First-principles data

1. Cs2 H1 K1 Te1 [P4/mmm, tetragonal]: PW91 (remark: doubtful: it includes the strain energy of another functional's geometry) energy of mixing from K3TeH and Cs3TeH in the Pm-3m structure 26.25 meV/atom